Task: estimate the DD-RSH-CAM with spin-orbit coupling result for F6 Ge1 Rb2 (space group P4/mmm).
Answer: calculated excess of the least direct gap over the band gap by DD-RSH-CAM 0.00 eV

Task: estimate the r2SCAN meta-GGA result for In2 Mg4 O8 (space group P-1).
Answer: volume 11.0 Å³/atom